| Crystal | Symmetry | System | Functional | Remark | Result |
|---|---|---|---|---|---|
| Mo(NtBu)2(NMe2)2 adsorbed on amorphous SiO2 with 4.1 OH per nm² | - | coverage 0.34 per nm², intact | ωB97M-V//r2SCAN+rVV10 | the same calculation in r2SCAN+rVV10 missed its lab check; one small patch, and a learned potential made the glass; the surface is metastable, as it has a lower form; at best metastable, as a reacted form is lower in r2SCAN+rVV10 | adsorbate binding energy E_b (more negative = stronger binding) -1.31 eV |
| reaction MoCp(CO)2(NO)* → MoCp(CO)(NO)* + CO* on Mo(110) precovered with 1.7 (Cp) per nm² | - | surface cell area 1.75 nm² | rev-vdW-DF2 | this method missed its lab check on clean surfaces' barriers; an adsorbed state may be short-lived; it may split as it lands | intrinsic activation energy of the surface step, from the adsorbed reactant 0.49 eV |
| zinc-blende GaAs | F-43m | Fe on Ga's site, in the growth that favours it most, with chemical potentials relative to the elements of -0.04 eV for Fe and -0.73 eV for Ga | r2SCAN with HSE06 band edges | not checked against measurements | energy of formation for net charge 0 with the electron chemical potential at the VBM 0.93 eV; energy of formation for net charge -1 with the electron chemical potential at the VBM 1.59 eV; energy of formation for net charge -2 with the electron chemical potential at the VBM 3.13 eV; formation energy for E_F in the middle of the band gap 0.91 eV |
| periodic stack of TiO₂ and SiO₂ (110) layers sharing one rutile lattice | - | 3 and 1 cation planes in turn, stress-free, space group Pmmm | LDA | not checked against measurements; functionals give different space groups | calculated E_gap 1.3 eV |
| the gas-phase reaction Rh(allyl)(C2H4)2 + NH3 → Rh(NH2)(C2H4)2 + propene | - | - | transition-state theory on ωB97M(2)//PBE0-D3(BJ) | not checked against measurements; the saddle lies below the separated products; the barrier from the reactants' complex may be much higher | log10(k_obs/s⁻¹) under pseudo-first-order conditions, 100 Pa co-reactant, 200 °C -8.9; log10(k_obs/s⁻¹) under pseudo-first-order conditions, 100 Pa co-reactant, 300 °C -7.0; log10(k_obs/s⁻¹) under pseudo-first-order conditions, 100 Pa co-reactant, 400 °C -5.6 |
| hydroxylated monoclinic ZrO2(-111), with 4.5 bridging OH per nm² | - | reaction OH* + aniline → NHPh* + H2O, 1.33 nm² cell, gas at 10 Pa | transition-state theory on ωB97M-V//r2SCAN+rVV10 | r2SCAN+rVV10 missed its lab check on sticking probabilities; includes a rearrangement of the surface | Arrhenius parameter E_a for the rate constant from the adsorbed state at 250 °C 0.40 eV; log10 of the first-order rate constant for reaction of the adsorbed species, in s⁻¹, at 250 °C 8.6 |
| amorphous InGaZnO₄ (a-InGaZnO₄) | - | Ga atom (bonded to 5 O; 2.79 Å from the defect) at interstitial H (charge -1; as H on metal; nearest metals In at 1.9 Å, In at 1.9 Å, Ga at 2.8 Å, Ga at 2.8 Å and Zn at 3.2 Å) | r2SCAN | such values missed their lab check; a learned potential made the glass; usually not the lowest form at this charge; includes a lasting rearrangement of the glass | ⁷¹Ga quadrupolar coupling constant C_Q 11.6 MHz; electric field gradient asymmetry parameter 0.39 |
| monoclinic (P21/c) HfO2 with Y on 12.5% of the cation sites and Nb on 12.5% of the cation sites | - | stress-free, one quasi-random Hf24Y4Nb4O64 cell | HSE06 on r2SCAN+rVV10 geometries | not checked against measurements | calculated E_gap (counting any defect levels) 4.3 eV |
| CoAs2 | Pnnm | r2SCAN structure, axes c < a < b | HSE06 | - | v_F (Fermi-surface average) 7.54 ×10⁵ m/s |
| antipolar orthorhombic Hf₀.₅Zr₀.₅O₂ (Pbca) with 12.5 cat.% Al, 6.25 cat.% Si and charge-compensating oxygen vacancies (3.12% of O sites) | - | zero pressure, one Hf₁₃Zr₁₃Al₄Si₂O₆₂ SQS | r2SCAN+rVV10 | not checked against measurements | smallest pseudocubic lattice constant 4.951 Å; pseudocubic lattice parameter b_pc, with a_pc ≤ b_pc ≤ c_pc 5.057 Å; largest pseudocubic lattice parameter 5.155 Å |
| reaction Rh(CH2CHCHCH2)(Cp)* → Rh(CH2CHCHCH)(Cp)* + H* on Rh(111) | - | - | rev-vdW-DF2 | DFT didn't follow the whole path | C–H distance in the transition state, breaking bond 1.59 Å; magnitude of the TS imaginary frequency with the slab atoms held fixed 795 1/cm; net Bader charge on the adsorbate in the activated complex -0.15 e; zero-point energy correction to the forward activation energy -0.21 eV |
| gaseous ZrCl2(NEtMe) | - | name: dichloro(ethylmethylamido)zirconium | ωB97X-D3(BJ) | - | Zr–Cl distance (center to ligand) 2.357 Å; Zr–N separation 1.999 Å; angle subtended at Zr by two Cl atoms 121 deg; min ∠Cl-Zr-N 118 deg; maximum bond angle θ(Cl-Zr-N) 121 deg |
| first intermediate in the aqueous cleavage of the Si-O bond of Si(OH)2-O in the ring Si(OH)2O(SiH2O)2 (a cluster model of strained SiO2) by HF with H3O⁺ | - | 3 further explicit waters, etchant at 1 mol/L, its parts already together, associative path; at this point: adduct | B3LYP-D4/C-PCM | - | Si–O(leaving group) distance 1.779 Å; interatomic distance between Si and F in the new bond 1.719 Å; angle subtended at the central atom by the added group and the leaving group 174 deg |
| wurtzite GaN | P6₃mc | Be_Ga–O_N pair, charge 0, C3v symmetry, atom: the defect's Be, with 3 N as neighbours | r2SCAN | - | largest wavenumber from the one-atom partial Hessian (rest of the lattice frozen) 637 1/cm; ν̃_E (intermediate-stiffness axis, all other atoms fixed) 630 1/cm; Einstein-oscillator wavenumber ν̃_E for one atom vibrating along its axis of smallest force constant in an otherwise rigid lattice 415 1/cm |
| gaseous OsMe | - | name: methylosmium | ωB97M-V//ωB97X-D3(BJ) | not checked against measurements; a ground state's spin is unsure | adiabatic electron affinity EA_ad 0.94 eV; anion VDE 0.97 eV |
| a-HfO₂ surface, F surface density 6.7 nm⁻² | - | ligand transfer F* + AlCl(CH3)2 → Cl* + AlF(CH3)2, which hands Cl to a top Hf atom (originally bonded to 5 F and 1 O), 1.19 nm² surface cell | ωB97M-V//r2SCAN+rVV10 | r2SCAN+rVV10 missed its lab check on barriers; a higher saddle may lie on the way; a lower path may exist; one patch of a glass that a learned potential made; the barrier may be largely the molecule's release from another site; the surface is metastable, as it has a lower form | intrinsic barrier from the adsorbed state 0.66 eV; transition state energy with respect to the separated reactants -1.25 eV; backward barrier from the adsorbed product state 0.64 eV; effective activation energy E_a,eff (largest uphill climb from any state to a later one, desorption included) 1.92 eV |
| amorphous Al2O3 with 7.2 OH per nm² | - | bis(ethylbenzene)molybdenum adsorbed on a full inhibitor layer of acetic acid (bound by AcOH + OH* → C2H3O2* + H2O; 5.4 per nm²), 1.11 nm² cell | r2SCAN+rVV10 | one patch of a glass that a learned potential made; the reference layer relaxed to a lower form; the slab has a lower form | shortest distance from the molecule's H to an inhibitor's O 2.30 Å; height of the precursor Mo atom above the topmost heavy atom of the undisturbed layer 2.8 Å; net QTAIM (Bader) charge of the adsorbed species 0.02 e |
| clean TiN(100) vs. a-SiO₂ with 4.1 OH/nm² | - | initial uptake of tricarbonyl(trimethylenemethane)ruthenium after the inhibitor butyltrihydroxysilane (100 Pa; a layer with a one-molecule gap in each cell wherever it stays), under 10 Pa of precursor | transition-state theory on r2SCAN+rVV10 (no better than guessing on published processes) | this method missed its lab check on sticking probabilities; first steps on ideal surfaces, not a film's selectivity; one patch of a glass that a learned potential made; the limits are for a further step that takes 1 s or no time; the reference surface relaxed to a lower form; the slab has a lower form; this approach missed its lab check on selectivity; uptake on SiO2 may be too high; uptake on TiN(100) may be too low | lower bound on log10 of the TiN(100):SiO₂ uptake-rate ratio at 150 °C -37.0; lower bound on log10 of the TiN(100):SiO₂ uptake-rate ratio at 250 °C -30.1; lower bound on log10 of the TiN(100):SiO₂ uptake-rate ratio at 350 °C -25.3; upper limit of the common logarithm of the ratio of the uptake rate on the (100) surface of TiN to that on SiO₂ at 150 °C -34.9; upper limit of the common logarithm of the ratio of the uptake rate on the (100) surface of TiN to that on SiO₂ at 250 °C -25.9; upper limit of the common logarithm of the ratio of the uptake rate on the (100) surface of TiN to that on SiO₂ at 350 °C -19.8 |
| gas-phase silylation MoO2(acac)2 + Si2H6 → MoO2(SiH3)(acac) + SiH3OC(CH3)(CHC(CH3)(O)) | - | acac: acetylacetonate | transition-state theory with Eckart tunneling on PW6B95-D3(BJ)//ωB97X-D3(BJ) | not checked against measurements; part of the path wasn't followed, so the barrier may be higher | log₁₀ of the rate coefficient in cm³ molecule⁻¹ s⁻¹ at 100 °C in the high-pressure limit -38.6; log₁₀ of the rate coefficient in cm³ molecule⁻¹ s⁻¹ at 200 °C in the high-pressure limit -33.8; log₁₀ of the rate coefficient in cm³ molecule⁻¹ s⁻¹ at 300 °C in the high-pressure limit -30.6; log₁₀ of the rate coefficient in cm³ molecule⁻¹ s⁻¹ at 400 °C in the high-pressure limit -28.3 |
| one Mg atom on free-standing graphene with a six-atom hole (one ring) | - | where it lands | r2SCAN+rVV10 | this method missed its lab check | distance from the sheet's mid-plane 0.00 Å |
| the gas-phase dissociation SbH(NHMe)2 → SbH(NHMe) + NHMe | - | - | ωB97M-V//ωB97X-D3(BJ) | not checked against measurements | bond cleavage energy at 0 K 2.42 eV |
| gaseous Al(SMe) | - | name: (methanethiolato)aluminium | ωB97M-V//ωB97X-D3(BJ) | not checked against measurements | adiabatic electron affinity EA_ad 0.20 eV |
| amorphous In₂O₃ (a-In₂O₃) | - | In atom (bonded to 5 O; 3.06 Å from the defect) at interstitial H (charge +1; as a hydroxyl; nearest metals In at 2.9 Å, In at 2.9 Å, In at 2.9 Å, In at 3.1 Å and In at 3.1 Å) | r2SCAN | not checked against measurements; a learned potential made the glass; without the cell's charged background, about 0.2 eV higher per unit of positive charge; with the core hole its sign may differ | initial-state In 1s core-level binding energy shift relative to the In average in the defect-free film 0.34 eV; In 1s BE shift (initial state only, same atom, defective minus pristine) 0.02 eV |
| wurtzite AlN with Lu on 33.3% of the cation sites | - | (0001) film at -2% biaxial strain, one quasi-random Al32Lu16N48 cell, single domain | r2SCAN | not checked against measurements | piezoelectric modulus e33 1.52 C/m²; piezoelectric modulus e31 -0.72 C/m²; piezoelectric modulus e15 -0.46 C/m²; e31,f piezoelectric coefficient of a substrate-clamped film -1.46 C/m² |